Computed values

## Ge_i in amorphous Zr₂Al₂O₇, for q = +1, averaged over cells with only the lowest-energy site of each counted
r²SCAN results
remark: this method missed its lab check; a learned potential made the glass; charge or spin leaves the guest in some cells
distance from Ge to its nearest atom: 1.90 Å